GaRhTh (112̄1) (P6̄2m) was studied in DFT-r2SCAN, where its surface energy per unit area equals 1.3 J/m^2.
Within DFT-r2SCAN, 2H-gallium antimonide (101̄0) is found to have a surface energy per unit area of 0.5 J/m^2.
Within DFT-r2SCAN, the (4 0 1) facet of thallium antimonide (TlSb) (C2/m) is found to have a surface energy per unit area of 0.2 J/m^2.
Within DFT-r2SCAN, ZnFe₉Ge₂ (0 0 1) (P4/mmm) is found to have a surface energy per unit area of 2.0 J/m^2.
Sn₂CuCoSc₂ (0 1 1) (Pmc2₁) was studied in r2SCAN+rVV10, where its surface energy per unit area equals 1.3 J/m^2.
Within DFT-r2SCAN, tetragonal gamma-lithium metaaluminate (1 0 1) (remark: may be polar) is found to have a surface energy per unit area of 1.8 J/m^2.
Sn₂CaO₅ (2 0 1) (Pbam) was studied in DFT-r2SCAN, where its surface energy per unit area equals 1.1 J/m^2.
Within DFT-r2SCAN, AlGe (1 1 1̄) (P1̄) (remark: perhaps lowered by a distortion) is found to have a surface energy per unit area of 0.6 J/m^2.
Sc₂HgO₄ (1 0 0) (Fd3̄m) was studied in DFT-r2SCAN, where its surface energy per unit area equals 0.9 J/m^2.
Al₂SiTe (2 1 1) (I4̄2d) was studied in DFT-r2SCAN, where its surface energy per unit area equals 0.8 J/m^2.
Within DFT-r2SCAN, ZrHf₃O (0 1 1) (P1̄) is found to have a surface energy per unit area of 2.2 J/m^2.
Within r2SCAN+rVV10, Li₂GeTe₃ (0 1 0) (Cmc2₁) is found to have a surface energy per unit area of 0.3 J/m^2.
Within DFT-r2SCAN, Zn₃LiNaO₄ (2 0 1̄) (Cm) (remark: may be polar) is found to have a surface energy per unit area of 0.8 J/m^2.
Within DFT-r2SCAN, Bi₂O₅S (1 0 1̄) (P1) is found to have a surface energy per unit area of 0.4 J/m^2.
H₆O₂TiF₆ (1 0 1) (P4₁2₁2) was studied in r2SCAN+rVV10, where its surface energy per unit area equals 0.2 J/m^2.
RbGeIO₆ (0001) (P312) was studied in DFT-r2SCAN, where its surface energy per unit area equals 0.4 J/m^2.
HgMgSc₂ (1 1 0) (Fm3̄m) was studied in r2SCAN+rVV10, where its surface energy per unit area equals 1.2 J/m^2.
W₄SrO₁₂ (4 1 1) (Im3̄m) was studied in r2SCAN+rVV10, where its surface energy per unit area equals 1.3 J/m^2.
Rh₃LaP (1 0 1) (I4mm) was studied in DFT-r2SCAN, where its surface energy per unit area equals 1.6 J/m^2.
Ga₄CdMgS₈ (1 0 1) (P4̄) was studied in DFT-r2SCAN (remark: may be polar), where its surface energy per unit area equals 0.6 J/m^2.
The (111) surface of Ti3InC4 (Pm-3m) was studied in DFT-r2SCAN, where its surface energy per unit area equals 1.1 J/m^2.
Within DFT-r2SCAN, AlHg₂AgSe₄ (1 0 5) (I4̄) is found to have a surface energy per unit area of 0.3 J/m^2.
Os₂Mo₃C (2 2 1) (P4₁32) was studied in DFT-r2SCAN, where its surface energy per unit area equals 3.0 J/m^2.
Within DFT-r2SCAN, Ce₃GeTe₂ (1 0 1̄) (C2/m) is found to have a surface energy per unit area of 0.6 J/m^2.